| crystal | space group | observed | theory | result |
|---|---|---|---|---|
| MgNi2O3 | No. 139 | - | r2SCAN meta-GGA | density ρ 5.76 g/cm^3; decomposition energy ΔEd (compound minus competing phases) 20 meV/atom |
| sodalite-type Ca4Al6O13 | - | density 2.5 g/cm³ (sodalite type, single crystal, directly measured density) | r2SCAN meta-GGA | density ρ 2.59 g/cm^3; decomposition energy ΔEd (compound minus competing phases) 38 meV/atom; cohesive energy per atom 6.19 eV atom⁻¹ |
| BaIn6 | No. 65 | - | r2SCAN meta-GGA | density ρ 6.57 g/cm^3; decomposition energy ΔEd (compound minus competing phases) 63 meV/atom; cohesive energy per atom 2.65 eV atom⁻¹; electronic density of states at the Fermi level N(EF) 0.44 per eV per atom |
| zinc-blende CdS | F-43m | density 4.82 g/cm³ (cubic) | r2SCAN meta-GGA | density ρ 4.72 g/cm^3; decomposition energy ΔEd (compound minus competing phases) -413 meV/atom |
| YSc3O6 | No. 11 | - | r2SCAN meta-GGA | density ρ 4.61 g/cm^3; decomposition energy ΔEd (compound minus competing phases) 42 meV/atom; cohesive energy per atom 7.15 eV atom⁻¹ |
| Ca3NBr3 | No. 11 | - | r²SCAN+rVV10 | density ρ 3.65 g/cm^3; decomposition energy ΔEd (compound minus competing phases) 22 meV/atom; cohesive energy per atom 4.19 eV atom⁻¹ |
| Li2FeW2O8 | No. 2 | - | r²SCAN+U | density ρ 6.79 g/cm^3; decomposition energy ΔEd (compound minus competing phases) -7 meV/atom |
| ilmenite-type CuVO3 | No. 148 | - | r²SCAN+U | density ρ 5.35 g/cm^3; decomposition energy ΔEd (compound minus competing phases) 15 meV/atom |
| YCu3Ti4O12 | No. 204 | - | r2SCAN meta-GGA | density ρ 5.43 g/cm^3; decomposition energy ΔEd (compound minus competing phases) 32 meV/atom; cohesive energy per atom 6.09 eV atom⁻¹; electronic density of states at the Fermi level N(EF) 0.27 per eV per atom |
| V2WO8 | Cm | - | r²SCAN+U | density ρ 4.82 g/cm^3; decomposition energy ΔEd (compound minus competing phases) 21 meV/atom |
| TlInS2-III | P63/mmc | - | r2SCAN meta-GGA | density ρ 6.59 g/cm^3; decomposition energy ΔEd (compound minus competing phases) -21 meV/atom; cohesive energy per atom 3.30 eV atom⁻¹ |
| Th3Sn2N2 | C2/m | - | r²SCAN+rVV10 | density ρ 9.25 g/cm^3; decomposition energy ΔEd (compound minus competing phases) -43 meV/atom; cohesive energy per atom 6.45 eV atom⁻¹; electronic density of states at the Fermi level N(EF) 0.16 per eV per atom |